Calculated properties

* polar Pca2₁ phase of ZrO₂ with 3.12 cat.% Ba and compensating vacancies on 1.56% of O sites, coherent with the (001) plane of the polar phase at +1% biaxial strain, in its own most stable orientation, one SQS supercell (Zr₃₁BaO₆₃): r²SCAN (remark: not checked against measurements) shortest pseudocubic lattice parameter 5.057 Å, intermediate pseudocubic lattice parameter 5.125 Å, largest pseudocubic lattice parameter 5.361 Å
* aqueous oxidation of the Si-P bond of SiH2(OH)-PH2 (a cluster model of phosphorus-doped silicon) by H2O2, 3 additional explicit water molecules, 1 M etchant, stepwise oxidation: DLPNO-CCSD(T)/CBS//B3LYP-D4 plus ωB97M-V/SMD solvation (remark: this method missed its lab check; in ωB97M-V/SMD it lies below a neighboring minimum, so is no barrier from that side) Gibbs free energy difference ΔG at 25 °C of transition state 1 (Si-O formation accompanied by H transfer) with respect to the sum of the isolated reactants 82.7 kJ mol⁻¹
* bare CoSi2(111), ending in a Si-Co-Si trilayer, Hf atom (bonded to 3 N and 5 C) of intact adsorbed HfCp(NMe2)3, coverage 0.91 per nm²: r²SCAN ΔSCF on r²SCAN+rVV10 geometries (remark: its lab check passed, but had no case like this; its calibration, in a metal, may not carry over; less sure for a transition metal in a compound) Hf 4f7/2 core-level binding energy (CLBE, Fermi-level reference, aligned to one measured peak) 16.56 eV
* α-Al₂O₃(0001), hydroxylated, 15.3 bridging OH groups/nm², reaction O-H* + Si(OEt)4 → O-Si(OEt)3* + EtOH (first ligand exchange), cell cross-section 1.37 nm² parallel to the surface: r²SCAN+rVV10 zero-point energy correction to the adsorption energy before reaction 0.00 eV, ZPE correction to the reaction energy, separated reactants → separated products -0.03 eV